Simulation summary

At the DFT (PBEsol) level, a P_i^{0} center in NbP (space group P-6m2) (36-atom supercell) shows an average DOS within approximately ±0.4 eV of the Fermi level of 0.311 states/eV per atom.
According to GLLB-SC, ZnPbS2 (space group R3m) has a me* of 0.35 mₑ.
According to rVV10, a Fe_i^{0} center in tetragonal FeTe (space group P4/nmm) (32-atom supercell) has an average DOS within approximately ±0.4 eV of the Fermi level of 0.753 states/eV per atom, a spin polarization near the Fermi level of 8.29 %, a total spin magnetic moment of the cell of 35.19 μ_B and a max. atomic spin moment ms of 2.249 μ_B.
At the DFT (PBE) level, the (11-20) surface of Hf4Al2CN (space group P-3m1) (4.8 Å film) (remark: doubtful: it includes the strain energy of another functional's geometry) shows a surface energy of 2.19 J m⁻².
According to DFT (PBE), PtNi3Ti4Si4 (space group P-43m) has a G_Hill of 84.32 GPa, a Young's modulus E in the Hill approximation of 214.9 GPa, a highest Gamma-point phonon wavenumber of the calculated cell of 394.9 cm-1, a mixing enthalpy with respect to F-43m TiNiSi and F-43m TiPtSi of 15.16 meV/atom, a Poisson's ratio (Hill) of 0.274 and a polycrystalline longitudinal sound velocity of 6.625 km/s.
According to WC, SrHCl (space group P4/nmm) has a harmonic mean of the directional hole effective masses of 4.342 mₑ.
At the PET-MAD-S 1.6 (machine-learned potential) level, Ti2SiGe (space group C2/m) shows a G_Hill of 40.42 GPa and a Young's modulus E in the Hill approximation of 109.4 GPa.
According to PET-MAD-S 1.6 (machine-learned potential), the (001) surface of PdAg2 (space group Immm) (4.3 Å film) has a surface energy of 1.20 J m⁻².
According to PET-OMat-S (machine-learned potential), In2S3 (space group R-3c) has a G_Hill of 21.90 GPa, a Young's modulus E in the Hill approximation of 59.50 GPa, an elastic stiffness constant C11 of 111.6 GPa, an elastic stiffness constant C12 of 63.30 GPa, an elastic stiffness constant C13 of 45.64 GPa and an elastic stiffness constant C33 of 101.2 GPa.
According to DFT-LDA, an As_P^{0} center (site 3 of 3) in a sheet of AsP (36-atom supercell) has a calculated largest gap near EF of 0.408 eV and a calculated energy gap between occupied and unoccupied states of 0.408 eV.
At the PET-MAD-S 1.6+D3(BJ) (machine-learned potential) level, a sheet of tetragonal SnBaF4 (2-layer-thick film) shows a cleavage energy of 0.31 J m⁻².
At the DFT (PBEsol) level, hcp Sc (space group P63/mmc) shows a lattice parameter a of 3.277 Å, a unit cell dimension c of 5.075 Å, a volumetric mass density of 3.164 g cm⁻³, an average distance from each atom to its closest neighbor of 3.165 Å and a shortest nearest-neighbor distance of 3.165 Å. Measurements on Sc (P63/mmc) find a = 3.31, c = 5.27 Å (293 K) and a density of 3 g/cm³ (298 K).
According to DFT (PBE), the (11-20) surface of Ga3PAsSb (space group P3m1) (6.1 Å film) has a calculated band gap of 0.24 eV.
According to DFT (PBE), a (001) film of Cu (thickness of about 11 Å, with substitution of the outermost Cu by Pt) has an average distance from each atom to its closest neighbor of 2.573 Å, a thickness t measured between outermost atomic centres of 9.394 Å and a dNN between a substituted site and the rest of the film of 2.685 Å.
At the AM05 level, the (110) facet of chalcopyrite MgSiN2 (6.5-Å-thick slab) (remark: doubtful) shows an EA of 3.40 eV.
At the DFT (PBEsol) level, a Li_Na^{0} center in NbTaLiNaO6 (space group R3) (40-atom supercell) shows a calculated largest gap near EF of 3.196 eV and a calculated energy gap between occupied and unoccupied states of 3.196 eV.
At the DFT (PBE) level, a sheet of MoTiTe4 shows a lattice parameter a of 3.604 Å, a b of 6.325 Å, an average distance from each atom to its closest neighbor of 2.756 Å, a thickness t measured between outermost atomic centres of 3.623 Å and an average nearest-neighbor distance around Te (CN = 3) of 2.769 Å.
According to LAK, the (10-10) facet of WZ AlAs (3.5-Å-thick slab) has an EA of 2.90 eV. As measured, AlAs (zincblende, F-43m) has an electron affinity of 3.5 eV (298 K).
At the vdW-DF2 level, the (010) facet of M'-TaYO4 (space group P2/c) (5.4-Å-thick slab) shows an ionisation energy of 7.82 eV.
According to PW91, Ga2InP2As (space group Imm2) has a me* of 0.04 mₑ.
According to DFT (PBE), a neutral Al-on-Ga antisite in GaAlNP (space group P3m1) (36-atom cell) has an average outward relaxation of the first-neighbor shell around the defect of -0.066 Å and a largest displacement magnitude among host-lattice atoms of 0.074 Å.
According to vdW-DF-cx, the (11-20) facet of CrLiSSe (space group R3m) (3.6-Å-thick slab) has a work function of 4.68 eV.
At the DFT (PBE) level, PtRuO4 (space group Cmmm) shows a lattice parameter a of 6.445 Å, a b of 6.450 Å, a unit cell dimension c of 3.168 Å, a volumetric mass density of 9.084 g cm⁻³, an average distance from each atom to its closest neighbor of 1.977 Å and a shortest nearest-neighbor distance of 1.953 Å.
At the DFT (r2SCAN) level, the (11-20) facet of ZnCdMg2O4 (space group P3m1) (6.6-Å-thick slab) shows a calculated lowest direct band-gap energy E_dir of 2.191 eV.
According to DFT (PBEsol), Ga substituting for Si (12-fold site) in C49 TiSi2 (space group Cmcm) (25% Ga) has an average DOS within approximately ±0.4 eV of the Fermi level of 0.333 states/eV per atom.
At the DFT (PBE) level, BiPdHf (space group I4mm) shows an atomic volume of 22.3 Å^3/atom.
At the DFT (PBEsol) level, a Hf_Ti center (14-fold site) in Ti (space group Cmmm) (+3% equibiaxial strain parallel to (10-10), Hf doping level 8.33%) shows an average DOS within approximately ±0.4 eV of the Fermi level of 1.147 states/eV per atom.
According to DFT (PBEsol), an As_S center (site 2 of 2) in 4H-ZnS (substituted fraction x = 1/16) (remark: doubtful: the moment doesn't fit the electron count, so bands are partly filled on this k-mesh) has a total spin magnetic moment of the cell of 0.564 μ_B and a max. atomic spin moment ms of 0.141 μ_B.
According to DFT (PBEsol), Al3GaAs2SbP (space group Pm) (remark: doubtful) has a total (electronic + ionic) dielectric constant of 13.0.
At the optB88-vdW level, WSSe (space group Cm) (remark: doubtful: it includes the strain energy of another functional's geometry) shows a ΔEf of -0.73 eV per atom.
At the hybrid DFT (HSE06) level, a V_Ga^{0} center in AlGaScN3 (space group Imm2) (30-atom supercell) (remark: doubtful: the moment doesn't fit the electron count, so bands are partly filled on this k-mesh) shows a calculated largest gap near EF of 2.159 eV, a calculated energy gap between occupied and unoccupied states of 0.000 eV, a total spin magnetic moment of the cell of 2.494 μ_B and a max. atomic spin moment ms of 0.393 μ_B.
At the HSE06@PBE level, a Sb_As^{0} center in Ge2SbAsTe5 (space group P3m1) (36-atom supercell) (remark: doubtful: the step to a band edge, which was taken from another method's bands, may not hold here) shows a calculated largest gap near EF of 0.328 eV and a calculated energy gap between occupied and unoccupied states of 0.328 eV.